Compound	Space group	System	Method	Largest on-site spin moment [μB]
C10H22MnN4O16P4	P-1	at 5 GPa	mBJ	4.580